First-principles data

rhodium [Fm3̄m], in tension along [221], other stresses relaxed by DFT (r2SCAN) (remark: past the first instability in r2SCAN) -> minimum Rh–Rh distance at maximum stress among atoms that are neighbors in the unstrained crystal 2.66 Å, longest Rh–Rh bond length at peak stress (bonds as defined in the unstrained crystal) 2.96 Å
elementary step MoOF₄* → MoOF₃* + F* on NH-covered Mo(110) with 10.7 preadsorbed NH per nm², 1.12 nm² cell by harmonic transition-state theory on r2SCAN+rVV10//rev-vdW-DF2 (remark: the same calculation in rev-vdW-DF2 missed its lab check on clean surfaces' barriers; the barrier may be too high, as the path starts above the reactants' lowest state; the layer rearranges into a higher form than its reference, and a lower one may exist; may be too fast, as any rise to the separated fragments isn't counted) -> log10 of the forward rate constant in s⁻¹ at 200 °C 5.9, log10 of the forward rate constant in s⁻¹ at 300 °C 7.1, log10 of the forward rate constant in s⁻¹ at 400 °C 8.0, decadic logarithm of the reactive sticking coefficient at 300 °C in the absence of blocking by the layer 0.0
CHC(O)CO adsorbed on Ir(100) by optB88-vdW//rev-vdW-DF2 (remark: the same calculation in rev-vdW-DF2 missed its lab check) -> formation energy w.r.t. CH₄(g) + H₂O(g) + H₂(g) 3.85 eV
4H-silicon carbide, Ti_{Si}-S_{C} pair, 4H polytype, charge +1, spin 1/2, on the quasi-cubic site of C and the quasi-cubic site of Si, about Cs symmetry, nucleus: Si with 3 C at 1.84 to 1.85 Å and 1 S at 2.17 Å, 3.78 Å from the atom with the most spin, mean of 2 alike by DD-PBE0 on HSE06 geometries (remark: not fully relaxed; the isotropic part lacks core polarization) -> isotropic part of the ²⁹Si hyperfine tensor -17.7 MHz, ²⁹Si anisotropic HFCC A_aniso (A∥ = A_iso + 2A_aniso) -1.46 MHz
SiH₂Cl₂* dissociation to SiH₂Cl* and Cl* on C₆H₆-precovered (1.7 nm⁻²), Si-terminated C54-TiSi₂(111), 1.82 nm² cell by optB88-vdW//rev-vdW-DF2 (remark: not checked against measurements; it may split as it lands) -> reaction energy for separately adsorbed reactants and products -0.39 eV
a shorted capacitor of wurtzite Al0.67Sc0.33N (0001) between Ti-ended TiN(111) electrodes, 8 cation planes thick, ordered alloy with zigzag chains of the rarer cation, rock-salt TiN strained to fit the film, abrupt single-domain model, polarized from bottom to top, with one added H atom in the layer of cation plane 3 from the bottom, one per 55 Å², neutral cell by r2SCAN+rVV10 (remark: not checked against measurements; the electrode is strained by up to 5.6%) -> formation energy of the added H, relative to H₂ at 0 K, uncorrected 1.66 eV, electrons transferred from defect to bottom-electrode atoms (Bader) 0.27, number of electrons donated by the defect to the top electrode's own atoms (Bader analysis) 0.01, Bader charge of the added H 0.37 e
A-lanthanum oxide, Ge_{La}, net spin 1 μB at charge 0 and 0 μB at charge -1, in a metastable form at charge -1 by DD-r2SCAN + one-dimensional multiphonon theory with HSE06 coupling (remark: one charge is never the lowest (negative U); one vibration describes it poorly; depends on where the coupling is taken; such values missed their lab check badly, and real capture can be far faster) -> direct nonradiative multiphonon electron capture cross section at T = 300 K, initial charge state 0 1.3e-17 cm²
Si0.5Ge0.5(100)-(2×1), with one H on each dimer atom, then modified (added O: 3.3 per nm²), recoil ejection of O from the surface, kick along the outward normal to the O atom, which has 2 O-Si bonds to the surface and lies 1.36 Å below the highest atom, 1.22 nm² cell at 0 K by PBEsol on r2SCAN geometries (remark: not checked against measurements) -> rigid dissociation energy for loss of neutral O (no atoms relaxed) 8.87 eV
amorphous oxide of Ga and Zn in the atomic ratio 2:1, Ga atom (neighbours O at 1.83, 1.84 and 1.87 Å; nearest metal Ga at 2.71 Å; 1.72 Å from the defect) with the most spin in its sphere at an O vacancy (charge +1; the missing O was bonded to 2 Ga and 1 Zn; nearest metals Ga at 1.7 Å, Ga at 1.7 Å, Zn at 2.1 Å, Zn at 3.6 Å and Zn at 3.8 Å) by LAK on r2SCAN geometries (remark: a learned potential made the glass; this form is never the stable one in HSE06) -> l = 0 component of the spin population in the atom's PAW augmentation sphere 0.064 electrons, α minus β p-electron population in the atom's PAW sphere 0.087 electrons, d-orbital spin population in the atom's PAW sphere 0.006 electrons
α-alumina [R3̄c], Va_{O}-F_{O} pair, net spin 0 μB at charge +3 and 1 μB at charge +2, in a metastable form at charge +3 by hybrid DFT (HSE06) (remark: the pair isn't bound at some charges; such energies were too low in their lab check) -> Eem for electron capture at q = +3 (vertical, if radiative) 3.48 eV, E_opt (vertical), electron photoionization to the conduction band from charge +2 6.64 eV, vertical PL energy, valence band hole captured by the defect at q = +2 1.47 eV, vertical photoionisation energy for hole release from charge state +3 4.63 eV
surface step H₂* + Cl* → HCl* + H* on the mixed Co/Si-terminated CoSi(100) surface carrying 8.5 preadsorbed Cl per nm², 1.17 nm² cell by harmonic transition-state theory on RPBE//rev-vdW-DF2 (remark: the surface itself rearranges; the layer rearranges into a higher form than its reference, and a lower one may exist; the barrier may be too high, as the path starts above the reactants' lowest state) -> log10 k_fwd (s⁻¹ per site, unit coverages) at 200 °C 5.3, log10 k_fwd (s⁻¹ per site, unit coverages) at 300 °C 6.6, log10 k_fwd (s⁻¹ per site, unit coverages) at 400 °C 7.5
gaseous Ru(OH)4, name: tetrahydroxoruthenium by binary-encounter-Bethe (BEB) theory on G0W0 levels//ωB97X-D3(BJ) (remark: not checked against measurements) -> 70 eV total electron ionisation (EI) cross-section 13.8 Å², 100 eV total electron ionisation (EI) cross-section 14.0 Å², 200 eV total electron ionisation (EI) cross-section 11.9 Å², 500 eV total electron ionisation (EI) cross-section 7.43 Å², 1000 eV total electron ionisation (EI) cross-section 4.61 Å²
amorphous InGa₃Zn₂O₈ capped with amorphous Al₂O₃, O atom (bonded to 1 Al at 1.84 Å and 2 Ga at 1.84 to 1.94 Å; 0.5 Å into the amorphous Al2O3 from the interface) in a stack by r2SCAN ΔSCF on HSE06 geometries (remark: atoms' shifts narrowly missed their lab check; one small model of the interface) -> O 1s core-electron binding energy shift (ΔCEBE), with the a-Al₂O₃ interior average set to zero 0.01 eV
interstitial H atom close to the interface between SiO₂ and 4H-SiC(112̄0), 4.3 Å into the amorphous SiO2 from interface 1, bonded to 1 O at charge +1, bonded to 1 Si at charge -1 by DFT (r2SCAN) (remark: one site in one model; a metastable level in HSE06; its rebonding leaves an atom further out short of a bond; the H stays a proton, with its electrons on the stack's own atoms; the same calculation in HSE06 missed its lab check) -> 0/-1 CTL referenced to the 4H-SiC VBM 1.59 eV
rock-salt ZrN [Fm-3m], Nb on Zr's site next to a vacancy of Zr, in the lowest form on its migration path by RPBE (remark: a rival form or path lies close; not checked against measurements) -> V_rel -5.9 Å3
interstitial O near the interface of amorphous HfO2 on amorphous InGa3Zn2O8, 0.2 Å into the amorphous InGa3Zn2O8 from interface 1, bonded to 1 Hf + 1 O + 1 Zn at charge 0, bonded to 1 Hf + 1 In + 1 Zn at charge -2 by TASK (remark: one site in one model; the glass itself may hold the carrier; includes a wider rearrangement of the stack; the defect moves or rebonds away from this site; not converged with the cell's size; its depth differs with its charge; the same calculation in HSE06 missed its lab check) -> (0/-2) charge transition level above the VBM of amorphous InGa₃Zn₂O₈ 0.82 eV
gallium nitride, Fe_{Ga}-B_{Ga} pair, charge 0, C1 symmetry, local vibrational mode: the 6th highest of 7, in a phonon gap by DFT (r2SCAN) (remark: its lab check passed, but had no case like this) -> ¹¹B→¹⁰B isotope shift of the harmonic frequency for the defect's B atom 4.5 cm-1
zinc-blende GaAs [F-43m], C on As's site next to Sn on Ga's site, charge 0, C3v symmetry, local vibrational mode: the 2nd highest of 2, mainly a stretch of Sn-C by PBEsol at r2SCAN's lattice -> harmonic frequency calculated in the 64-atom host supercell with one k-point 511 cm-1
germanium, N_{Ge}-N_{Ge} pair, in its lowest form at each charge by DFT (r2SCAN) -> defect relaxation volume for q = 0 -37.7 Å3, dE_f/dε for biaxial strain in the (001) plane, tension positive, q = 0 220 meV/%, strain derivative of the defect formation energy for uniaxial stress along [110] (tensile strain positive), charge state 0, minimum over defect orientations 11 meV/%, strain derivative of the defect formation energy for uniaxial stress along [110] (tensile strain positive), charge state 0, maximum over defect orientations 205 meV/%
beta-gallium oxide [C2/m], Cd_{Ga}, on the Ga site with 6 O neighbours at a mean 2.00 Å, net spin 1 μB at charge 0 and 0 μB at charge -1 by DFT (r2SCAN) (remark: the host also self-traps holes; from an extrapolated curve; such barriers missed their lab check, and real ones can be far lower) -> Eb,p (classical, CC diagram, q = -1 before capture) 0.00 eV, Marcus barrier height for hole trapping at the defect with charge -1 0.00 eV
cluster of 2 tin atoms on a bare (101̄0)-oriented wurtzite ZnO substrate, lowest form found, unreacted with the surface by DFT (PBEsol) (remark: the same calculation in r2SCAN+rVV10 missed its lab check; the program warned about an electronic state) -> energy released per atom on forming the adsorbed cluster from free gas-phase atoms (positive if exothermic) 2.99 eV
La atom inserted into amorphous Y₂Si₂O₇, charge +3, mean over cells' lowest sites by DFT (r2SCAN) (remark: this method missed its lab check; a learned potential made the glass) -> shortest interatomic distance from La 2.34 Å
(001) CaTiO₃/CaZrO₃ perovskite SL, 1 and 1 cation planes in turn, stress-free, space group P21, pseudocubic axes a ≤ b by r2SCAN+rVV10 (remark: not checked against measurements; the cell is polar, so this may be a frozen ferroelectric's response) -> P_ion (formal charges) 6.5 μC/cm2
α-cristobalite SiO2(101) with 4.9 single silanols per nm², band of the O-H stretch of OH bonded to Hf (the 2nd highest in wavenumber of 3 such; one mode per cell) at the reacting site before the step Hf-O-H* + TiCl4 → Hf-O-TiCl3* + HCl (earlier: HfCl4 binds at O-H and loses Cl as HCl, then H2O replaces the grafted group's Cl with OH, releasing HCl (three times)), 1.6 nm² cell by DFT (PBEsol) (remark: not checked against measurements; rough, from few k-points) -> in-plane infrared intensity Ix + Iy per cell 140 km/mol